Calculated properties

r2SCAN meta-GGA gives monoclinic HgIn2PbCl4 [C2/m, #12] a formation enthalpy of -0.99 eV atom⁻¹.

BLYP predicts that a neutral vacant P site (Va_P) in tetragonal CaRuFeP2 [I-4m2, #119] (25-atom simulation cell) has a density of states within about 0.4 eV of the Fermi energy of 0.591 states/eV per atom, a spin polarisation near the Fermi level of -15.50 %, a net μ_spin per cell of 2.35 Bohr magnetons and a maximum atom-resolved spin moment of 1.211 Bohr magnetons.

r2SCAN meta-GGA gives Zr2TiSe6 [P-31m] (remark: doubtful: it includes the strain energy of another functional's geometry) a formation enthalpy of -1.47 eV atom⁻¹.

r²SCAN+D3(BJ)-ATM gives the (101) surface of MgB2S4 [I4/m] (12.3 Å film) an ionization potential of 6.41 eV.

r²SCAN+D4 gives the (100) surface plane of orthorhombic Sr2CdPAs [Cmc21, #36] (8.7 Å thick film) an electron affinity of 2.94 eV.

DD-r²SCANH predicts that a Hg dopant on a Ga site (Hg_Ga) (site 2 of 2) in tetragonal Ga3BP4 [P-4m2, #115] (1 in every 12 substituted) (remark: doubtful) has a theoretical largest gap near EF of 0.553 eV and a net μ_spin per cell of 1 Bohr magnetons.

DFT (PBEsol) predicts that Ba3ScRu2O9 [P-3m1] has a density of states within about 0.4 eV of the Fermi energy of 0.525 states/eV per atom and a maximum atom-resolved spin moment of 0.888 Bohr magnetons.

MS-B86bl gives monoclinic In5Sn2 [C2/m, #12] (remark: doubtful) a density of states within about 0.2 eV of the Fermi energy of 0.432 states/eV per atom.

PET-OMat-S (machine-learned potential) predicts that LaLuNi2Sn [Cmmm] has a V/N of 20.6 A^3/atom.

HSE12s predicts that a neutral C interstitial defect (C_i) in hexagonal VWRh6 [P-6m2, #187] (24-atom simulation cell) has a density of states within about 0.4 eV of the Fermi energy of 0.571 states/eV per atom.

BEEF-vdW predicts that a neutral N interstitial in Mo2Ir3Rh3 [P-6m2] (24-atom cell) has a density of states within about 0.4 eV of the Fermi energy of 0.807 states/eV per atom.

HSE06 hybrid DFT gives Zr6CuAs2 [P-62m] a density of states within about 0.2 eV of the Fermi energy of 0.643 states/eV per atom.

HSE06 hybrid DFT gives a W dopant on a Mo site (W_Mo) in hexagonal Mo2Ru3Ni [P-6m2, #187] (x_W = 25%) a density of states within about 0.4 eV of the Fermi energy of 0.643 states/eV per atom and a spin polarisation near the Fermi level of -4.40 %.

evGW@r²SCAN predicts that monoclinic In3AlGa2P6 [Cm, #8] has a theoretical bandgap of 2.03 eV.

HSE06 hybrid DFT gives the (110) surface of Co2PtPd [P4/mmm] (9.3 Å film) a theoretical bandgap of 0.00 eV.

DFT (PBEsol) predicts that a Ga dopant on a Co site (Ga_Co) in tetragonal Ru3CoAl4 [P4/mmm, #123] (1 in every 4 substituted) has a ΔE_sub of 0.68 eV.